First-principles data

At the r2SCAN+U+rVV10 level, the magnesium nickel cobalt oxide MgNiCo$_{5}$O$_{12}$ [P1, No. 1] shows a single-crystal elastic constant C45 of -0.1 GPa, a single-crystal elastic constant C46 of 2.8 GPa and a single-crystal elastic constant C56 of 0.2 GPa.

According to r2SCAN+rVV10, BaAlSbS$_{4}$ [P2$_{1}$/m, No. 11] has a single-crystal elastic constant C46 of -3.2 GPa.

According to r2SCAN+rVV10, NaClO$_{4}$·2H$_{2}$O [P-1, No. 2] has a single-crystal elastic constant C11 of 24.8 GPa, a single-crystal elastic constant C12 of 17.1 GPa, a single-crystal elastic constant C13 of 14.0 GPa, a single-crystal elastic constant C22 of 33.0 GPa, a single-crystal elastic constant C23 of 19.8 GPa and a single-crystal elastic constant C33 of 27.5 GPa.

At the r2SCAN level, Pd$_{5}$SbTe [P4/mmm, No. 123] shows a single-crystal elastic constant C11 of 170 GPa, a single-crystal elastic constant C12 of 91.8 GPa, a single-crystal elastic constant C13 of 128 GPa, a single-crystal elastic constant C33 of 148 GPa, a single-crystal elastic constant C44 of 52.7 GPa and a single-crystal elastic constant C66 of 8.2 GPa.

At the r2SCAN+rVV10 level, Ba6SbTe2I3 [C2/m] shows a single-crystal elastic constant C11 of 49.1 GPa, a single-crystal elastic constant C12 of 15.1 GPa, a single-crystal elastic constant C13 of 22.1 GPa, a single-crystal elastic constant C22 of 49.6 GPa, a single-crystal elastic constant C23 of 22.3 GPa and a single-crystal elastic constant C33 of 34.8 GPa.

At the r2SCAN level, the Ca-La-Cu compound CaLaCu [Cmcm, No. 63] shows a single-crystal elastic constant C44 of 27.6 GPa, a single-crystal elastic constant C55 of 13.2 GPa and a single-crystal elastic constant C66 of 5.6 GPa.

According to r2SCAN, Y3TaN4 [Cmmm] has a single-crystal elastic constant C44 of 144 GPa, a single-crystal elastic constant C55 of 169 GPa and a single-crystal elastic constant C66 of 145 GPa.

At the r2SCAN+rVV10 level, the silver scandium selenide AgSc$_{5}$Se$_{8}$ [F-43m, No. 216] shows a single-crystal elastic constant C11 of 81.8 GPa, a single-crystal elastic constant C12 of 59.1 GPa and a single-crystal elastic constant C44 of 23.7 GPa.

At the r2SCAN level, the La-Mg-In compound La$_{3}$Mg$_{2}$In$_{4}$ [C2/m, No. 12] shows a single-crystal elastic constant C11 of 100 GPa, a single-crystal elastic constant C12 of 31.7 GPa, a single-crystal elastic constant C13 of 14.1 GPa, a single-crystal elastic constant C22 of 109 GPa, a single-crystal elastic constant C23 of 29.5 GPa and a single-crystal elastic constant C33 of 99.7 GPa.

At the r2SCAN+rVV10 level, C$_{12}$H$_{14}$N$_{4}$ [P-1, No. 2] shows a single-crystal elastic constant C11 of 30.6 GPa, a single-crystal elastic constant C12 of 9.1 GPa, a single-crystal elastic constant C13 of 27.0 GPa, a single-crystal elastic constant C22 of 48.8 GPa, a single-crystal elastic constant C23 of 10.4 GPa and a single-crystal elastic constant C33 of 37.3 GPa.

According to r2SCAN, Lu3RuO7 [Amm2] has a single-crystal elastic constant C44 of 93.2 GPa, a single-crystal elastic constant C55 of 79.2 GPa and a single-crystal elastic constant C66 of 112 GPa.

According to r2SCAN, USbAs [P4/nmm] has a single-crystal elastic constant C11 of 157 GPa, a single-crystal elastic constant C12 of 76.8 GPa, a single-crystal elastic constant C13 of 31.4 GPa, a single-crystal elastic constant C33 of 124 GPa, a single-crystal elastic constant C44 of 40.6 GPa and a single-crystal elastic constant C66 of 71.5 GPa.

At the r2SCAN level, the scandium tin arsenide Sc$_{2}$SnAs [Cmcm, No. 63] shows a single-crystal elastic constant C11 of 131 GPa, a single-crystal elastic constant C12 of 40.4 GPa, a single-crystal elastic constant C13 of 69.7 GPa, a single-crystal elastic constant C22 of 175 GPa, a single-crystal elastic constant C23 of 29.8 GPa and a single-crystal elastic constant C33 of 141 GPa.

According to r2SCAN, the V-Rh-Ga compound V$_{5}$RhGa$_{2}$ [P-4m2, No. 115] has a single-crystal elastic constant C11 of 354 GPa, a single-crystal elastic constant C12 of 121 GPa, a single-crystal elastic constant C13 of 110 GPa, a single-crystal elastic constant C33 of 403 GPa, a single-crystal elastic constant C44 of 85.0 GPa and a single-crystal elastic constant C66 of 94.3 GPa.

At the r2SCAN+rVV10 level, the Sr-Ni-Cu compound Sr$_{2}$NiCu [P6$_{3}$/mmc, No. 194] shows a single-crystal elastic constant C11 of 64.1 GPa, a single-crystal elastic constant C12 of 26.9 GPa, a single-crystal elastic constant C13 of 11.0 GPa, a single-crystal elastic constant C33 of 38.2 GPa and a single-crystal elastic constant C44 of 4.6 GPa.

At the r2SCAN level, NaCa$_{2}$IO$_{6}$ [P2$_{1}$/c, No. 14] shows a single-crystal elastic constant C11 of 167 GPa, a single-crystal elastic constant C12 of 60.3 GPa, a single-crystal elastic constant C13 of 50.6 GPa, a single-crystal elastic constant C22 of 169 GPa, a single-crystal elastic constant C23 of 53.1 GPa and a single-crystal elastic constant C33 of 136 GPa.

According to r2SCAN, the Rh-Pt-Sn compound RhPt$_{9}$Sn$_{2}$ [P4/mmm, No. 123] has a single-crystal elastic constant C11 of 293 GPa, a single-crystal elastic constant C12 of 201 GPa, a single-crystal elastic constant C13 of 197 GPa, a single-crystal elastic constant C33 of 284 GPa, a single-crystal elastic constant C44 of 68.1 GPa and a single-crystal elastic constant C66 of 80.0 GPa.

According to r2SCAN+rVV10, C26H26Cu2N8O8 [P-1] has a single-crystal elastic constant C45 of -0.8 GPa, a single-crystal elastic constant C46 of -0.2 GPa and a single-crystal elastic constant C56 of -0.8 GPa.

According to r2SCAN+rVV10, C$_{15}$H$_{12}$O$_{2}$S [P-1, No. 2] has a single-crystal elastic constant C11 of 25.2 GPa, a single-crystal elastic constant C12 of 8.8 GPa, a single-crystal elastic constant C13 of 9.7 GPa, a single-crystal elastic constant C22 of 16.0 GPa, a single-crystal elastic constant C23 of 11.7 GPa and a single-crystal elastic constant C33 of 17.4 GPa.

At the r2SCAN level, SrGaSbO$_{5}$ [C2/c, No. 15] (remark: elastically unstable) shows a single-crystal elastic constant C11 of 173 GPa, a single-crystal elastic constant C12 of 71.1 GPa, a single-crystal elastic constant C13 of 73.1 GPa, a single-crystal elastic constant C22 of 260 GPa, a single-crystal elastic constant C23 of 89.5 GPa and a single-crystal elastic constant C33 of 226 GPa.

According to r2SCAN, the Zn-Ga-Al compound ZnGa$_{7}$Al$_{4}$ [P-1, No. 2] has a single-crystal elastic constant C11 of 77.9 GPa, a single-crystal elastic constant C12 of 60.9 GPa, a single-crystal elastic constant C13 of 65.6 GPa, a single-crystal elastic constant C22 of 89.9 GPa, a single-crystal elastic constant C23 of 59.8 GPa and a single-crystal elastic constant C33 of 86.3 GPa.

At the r2SCAN level, the bismuth iridium oxide Bi$_{2}$Ir$_{2}$O$_{7}$ [Fd-3m, No. 227] shows a single-crystal elastic constant C11 of 315 GPa, a single-crystal elastic constant C12 of 150 GPa and a single-crystal elastic constant C44 of 93.3 GPa.

According to r2SCAN+rVV10, the yttrium zirconium antimonide Y$_{4}$ZrSb$_{5}$ [I4/m, No. 87] has a single-crystal elastic constant C16 of 23.7 GPa.

At the r2SCAN level, the calcium magnesium tungsten nitride CaMg$_{2}$WN$_{4}$ [Pmn2$_{1}$, No. 31] shows a single-crystal elastic constant C11 of 200 GPa, a single-crystal elastic constant C12 of 115 GPa, a single-crystal elastic constant C13 of 95.8 GPa, a single-crystal elastic constant C22 of 163 GPa, a single-crystal elastic constant C23 of 72.0 GPa and a single-crystal elastic constant C33 of 147 GPa.